Calculated properties

triclinic cesium lead mercury bromide CsPb2HgBr8 in P-1, triclinic by r²SCAN+rVV10 → average Bader volume per Cs atom 37.5 Å3, average Bader volume per Pb atom 25.6 Å3, average Bader volume per Hg atom 21.9 Å3, average Bader volume per Br atom 35.8 Å3
orthorhombic Pt5Ga2 intermetallic in Pnma, orthorhombic by r²SCAN → average Bader volume per Pt atom 17.0 Å3, average Bader volume per Ga atom 9.9 Å3
orthorhombic TaIrPd intermetallic in Cmcm, orthorhombic by r²SCAN → average Bader volume per Ta atom 12.4 Å3, average Bader volume per Ir atom 18.4 Å3, average Bader volume per Pd atom 15.7 Å3
monoclinic Ti2Si2O7 in C2/m, monoclinic by r²SCAN+U → average Bader volume per Ti atom 8.8 Å3, average Bader volume per Si atom 2.7 Å3, average Bader volume per O atom 14.1 Å3
FeBr2·4H2O in P21/c by r²SCAN+U+rVV10 → average Bader volume per Fe atom 10.3 Å3, average Bader volume per O atom 17.1 Å3, average Bader volume per H atom 2.2 Å3, average Bader volume per Br atom 37.7 Å3
SrSc4In5 in P4/mmm by r²SCAN → average Bader volume per Sr atom 20.9 Å3, average Bader volume per Sc atom 13.7 Å3, average Bader volume per In atom 33.4 Å3
monoclinic Ca2Ir3Al9 intermetallic in C2/c, monoclinic by r²SCAN → average Bader volume per Ca atom 13.0 Å3, average Bader volume per Ir atom 39.9 Å3, average Bader volume per Al atom 10.1 Å3
Au8GaSb2 in C2/m by r²SCAN → average Bader volume per Au atom 21.0 Å3, average Bader volume per Ga atom 15.0 Å3, average Bader volume per Sb atom 22.5 Å3
C10H10Cl4OTi2 in P21/c by r²SCAN+rVV10 → average Bader volume per Ti atom 8.6 Å3, average Bader volume per H atom 6.6 Å3, average Bader volume per C atom 11.0 Å3, average Bader volume per O atom 17.5 Å3, average Bader volume per Cl atom 34.5 Å3
tetragonal Cu3Ag5 intermetallic in P4mm, tetragonal by r²SCAN → average Bader volume per Cu atom 12.3 Å3, average Bader volume per Ag atom 16.8 Å3
Ba4Ag in Pm-3m by r²SCAN → average Bader volume per Ba atom 60.2 Å3, average Bader volume per Ag atom 55.0 Å3
CrNbO4 in C2/m by r²SCAN+U → average Bader volume per Cr atom 7.6 Å3, average Bader volume per Nb atom 9.9 Å3, average Bader volume per O atom 13.9 Å3
LiTlZnBr4 in P21/m by r²SCAN+rVV10 → average Bader volume per Li atom 4.1 Å3, average Bader volume per Tl atom 31.8 Å3, average Bader volume per Zn atom 13.2 Å3, average Bader volume per Br atom 37.6 Å3
C11H8Br2N4 in Cc by r²SCAN+rVV10 → average Bader volume per C atom 9.4 Å3, average Bader volume per H atom 5.6 Å3, average Bader volume per N atom 16.3 Å3, average Bader volume per Br atom 34.3 Å3
monoclinic NiSbTe in P21/c, monoclinic by r²SCAN → average Bader volume per Ni atom 13.5 Å3, average Bader volume per Sb atom 24.8 Å3, average Bader volume per Te atom 27.8 Å3
tetragonal Ba2AgIn intermetallic in P4/mmm, tetragonal by r²SCAN → average Bader volume per Ba atom 31.1 Å3, average Bader volume per Ag atom 39.2 Å3, average Bader volume per In atom 45.0 Å3
Sr3InGe3 in C2/m by r²SCAN → average Bader volume per Sr atom 21.5 Å3, average Bader volume per In atom 27.7 Å3, average Bader volume per Ge atom 35.1 Å3
Cu2RuO5 in P4mm by r²SCAN+rVV10 → average Bader volume per Cu atom 13.9 Å3, average Bader volume per Ru atom 11.4 Å3, average Bader volume per O atom 15.6 Å3
V3Rh2Ir in Ima2 by r²SCAN → average Bader volume per V atom 9.6 Å3, average Bader volume per Rh atom 17.0 Å3, average Bader volume per Ir atom 18.9 Å3
triclinic C11H7Co2N3O7 in P-1, triclinic by r²SCAN+rVV10 → average Bader volume per Co atom 9.6 Å3, average Bader volume per C atom 8.6 Å3, average Bader volume per O atom 14.8 Å3, average Bader volume per N atom 12.5 Å3, average Bader volume per H atom 4.6 Å3
orthorhombic Fe5Ir intermetallic in Cmmm, orthorhombic by r²SCAN → average Bader volume per Fe atom 11.1 Å3, average Bader volume per Ir atom 18.6 Å3
Na6U2Mo4O21 in P-1 by r²SCAN → average Bader volume per Na atom 8.8 Å3, average Bader volume per U atom 14.2 Å3, average Bader volume per Mo atom 10.3 Å3, average Bader volume per O atom 16.4 Å3
BaAlGeF in P4/nmm by r²SCAN → average Bader volume per Ba atom 25.3 Å3, average Bader volume per Al atom 10.0 Å3, average Bader volume per Ge atom 38.2 Å3, average Bader volume per F atom 15.0 Å3
monoclinic CaGd2Po4 in P2/m, monoclinic by r²SCAN+rVV10 → average Bader volume per Ca atom 15.1 Å3, average Bader volume per Gd atom 19.7 Å3, average Bader volume per Po atom 50.9 Å3
AgMg2Nb2O8 in P-1 by r²SCAN → average Bader volume per Ag atom 15.0 Å3, average Bader volume per Mg atom 4.8 Å3, average Bader volume per Nb atom 9.4 Å3, average Bader volume per O atom 14.0 Å3
trigonal Nb2Ni4Zn3 intermetallic in P-3m1, trigonal by r²SCAN → average Bader volume per Nb atom 13.6 Å3, average Bader volume per Ni atom 13.1 Å3, average Bader volume per Zn atom 12.5 Å3
Cs3U2Ge2O11 in P21/c by r²SCAN+U → average Bader volume per Cs atom 36.1 Å3, average Bader volume per U atom 15.3 Å3, average Bader volume per Ge atom 8.1 Å3, average Bader volume per O atom 17.2 Å3
rhombohedral strontium nickel copper germanide SrNiCuGe in R3m, rhombohedral by r²SCAN → average Bader volume per Sr atom 20.6 Å3, average Bader volume per Ni atom 17.6 Å3, average Bader volume per Cu atom 17.5 Å3, average Bader volume per Ge atom 23.0 Å3
Ba7Au4O in C2/m by r²SCAN → average Bader volume per Ba atom 32.7 Å3, average Bader volume per Au atom 46.9 Å3, average Bader volume per O atom 22.1 Å3
monoclinic Mn3O5F in P2/m, monoclinic by r²SCAN+U → average Bader volume per Mn atom 7.0 Å3, average Bader volume per O atom 11.3 Å3, average Bader volume per F atom 11.0 Å3
hexagonal AcIrZn intermetallic in P63/mmc, hexagonal by r²SCAN → average Bader volume per Ac atom 24.7 Å3, average Bader volume per Ir atom 29.3 Å3, average Bader volume per Zn atom 16.6 Å3
triclinic Fe(CO3)(SO4) in P-1, triclinic by r²SCAN+U+rVV10 → average Bader volume per Fe atom 7.6 Å3, average Bader volume per C atom 3.3 Å3, average Bader volume per S atom 3.4 Å3, average Bader volume per O atom 15.6 Å3